Calculated properties

crystal	space group	case	functional	remark	result
rhombohedral LaTlS2	R-3m	-	r²SCAN	-	lattice constant a 4.279 Å; lattice constant c 22.26 Å; density 5.749 g/cm³; mean distance to the nearest neighbour 3.003 Å
orthorhombic Pt3Ir2Al	Cmmm	-	PBEsol	-	volume 14.5 Å³ per atom
orthorhombic Ti6Co5Ir	Immm	+2% uniaxial strain parallel to [010]	HSE06	-	volume 14.1 Å³ per atom
Pd3InSn2	P-6m2	at 4 GPa	PBEsol	-	volume 19.4 Å³ per atom
orthorhombic ordered Mg0.6Zn0.4S0.4Te0.6	Imm2	-	r²SCAN	-	volume 27.2 Å³ per atom
trigonal MgHgBeS3	P3m1	-	PBEsol	-	elastic constant C13 49.14 GPa; elastic constant C33 144.9 GPa; elastic constant C44 11.44 GPa; Poisson's ratio (Hill average) 0.376; longitudinal speed of sound in a polycrystal 4.449 km/s; transverse speed of sound in a polycrystal 1.986 km/s
monoclinic CuBSSe	Cc	P = 8 GPa	r²SCAN	-	calculated smallest direct gap 1.504 eV
monoclinic Sc3SiSe2	C2/m	atomic ordering with C2/m symmetry	MACE-MPA-0 (machine-learned potential)	-	volume 20.6 Å³ per atom
tetragonal ScCr2Ge2	I4/mmm	-0.5% (001) biaxial strain	HSE06	-	magnetic moment 0.00 μB per atom
rhombohedral Cs5AuAs2	R-3m	-	evGW0@PBEsol	-	calculated smallest direct gap 1.979 eV
trigonal ordered TaW0.5Mo0.5Co4	P3m1	-	PBEsol+DMFT	-	calculated band gap 0.00 eV
cubic Ni3AuC	Pm-3m	-	r²SCAN+rVV10	-	volume 11.0 Å³ per atom
VPSe	Immm	-	r²SCAN	-	magnetic moment 0.22 μB per atom
tetragonal CrPt2Ni	I-4m2	-	LDA	-	magnetic moment 0.00 μB per atom
AlAgF6	R-3	-	PET-OMAD-S (machine-learned potential)	-	volume 12.1 Å³ per atom
trigonal CdCu7S5Se3	P3m1	-	r²SCAN	-	density 5.164 g/cm³; mean distance to the nearest neighbour 2.276 Å; lattice constant a 3.765 Å; lattice constant c 25.00 Å; mean distance from the Cu site to its 4 nearest neighbours 2.300 Å
monoclinic Hf2VSe4Te2	C2/m	P = 3 GPa	rev-vdW-DF2	-	density of states within about 0.2 eV of the Fermi level 0.521 states/eV per atom; spin polarisation near the Fermi level 60.30 %; largest spin moment on one atom 1.364 μB
cubic Sc4C3	I-43d	+1.5% (001) biaxial strain	HSE06	-	density 3.755 g/cm³; mean distance to the nearest neighbour 2.244 Å; shortest distance from Sc to its first shell of neighbours 2.241 Å; longest distance from Sc to its first shell of neighbours 2.265 Å; strain normal to the (001) plane -0.915 %
tetragonal LaCoPtSi2	P4/nmm	-	r²SCAN	-	formation energy -0.91 eV per atom
rhombohedral ordered Hg0.4Cd0.6Te	R3m	+2% biaxial (11-20) strain at constant perpendicular cell length	PBEsol	-	calculated band gap 0.00 eV
monoclinic NiRh7Pd2	C2	-	HSE06	-	magnetic moment 1.14 μB per atom
monoclinic Cu2CdSiSe3Te	Cm	-	MACE-MPA-0 (machine-learned potential)	-	volume 24.6 Å³ per atom
rhombohedral Te2Se	R3m	+2.4% (0001) biaxial strain	PET-OMat-S+D3(BJ) (machine-learned potential)	-	energy relative to the unstrained cell 7.977 meV/atom; mean in-plane stress, positive in tension 1.650 GPa
PtAg6	R-3m	at 10 GPa	PET-MAD-S 1.6 (machine-learned potential)	-	volume 15.8 Å³ per atom
hexagonal CsAcSe2	P63/mmc	-	HSEsol	-	calculated band gap 3.19 eV
RbY2TlSe4	P-6m2	-	r²SCAN	-	hole mass (harmonic mean over directions) 0.748 m_e
monoclinic CdSnSi2O7	C2	-	PBEsol	-	median energy of the optical transitions 10.27 eV; hole mass (harmonic mean over directions) 1.797 m_e
monoclinic LiFeI4	P2/m	antiferromagnetic order between adjacent (100) planes	HSE03	doubtful: a label or description may not fit the structure that was computed	magnetic moment 0.00 μB per atom
orthorhombic dimanganese nitride	Pbcn	FM state	optB88-vdW	-	magnetic moment 1.16 μB per atom
orthorhombic Mn2Co3Si	Cmmm	+3% (001) biaxial strain	PBEsol+DMFT	-	largest lasting moment of a d shell in the paramagnet 3.464 μB; largest instantaneous moment of a d shell 3.641 μB
tetragonal Ni2CuAl	P4/mmm	-	r²SCAN	-	volume 11.2 Å³ per atom
rhombohedral LaAlH6	R-3m	-	r²SCAN	-	formation energy -0.32 eV per atom